First-principles data

Compound, Case, Functional, Remark, Most stable charge state over the full Si bandgap [e]
regular Si-Si bond with an added O atom near the SiO2/Si(001) interface, 0.2 Å into the a-SiO2 from interface 2, TASK, one site in one model; shallow levels aren't counted, 0.00